Simulation summary

[HSE06 hybrid DFT] amorphous InGaZnO4 with an amorphous Al2O3 overlayer, In atom (bonded to 4 O at 2.11 to 2.21 Å; 2.6 Å from the defect's centre; 0.4 Å into the amorphous Al2O3 from the interface) at an O vacancy with added 2 F (charge 0; 2.3 Å into the amorphous Al2O3 from the interface) in a stack (remark: one small model of the interface): ground-state intrinsic atomic orbital charge q_IAO of In = 1.31 e